Computed values

Formula	Space group	System	Theory	Remark	Result
HfSeTe	P3m1	two-dimensional (2D) nanosheet, 1-layer slab	PW91	doubtful: it includes the strain energy of another functional's geometry	E_form -1.1 eV atom⁻¹
ordered In0.8Ga0.2As	Cm	neutral As-on-In antisite defect (site 2 of 2), relative to the pure elements, supercell of 30 atoms	DFT-PBE	-	ΔE_f 1.5 eV
AlBN2	Cm	(010) surface, 8.1 Å film	DFT-PBEsol	-	surface energy γ 1.5 J/m2
Cd6TeSSe4	Cm	-	MACE-MPA-0 (machine-learned potential)	-	atomic volume 31 Å^3/atom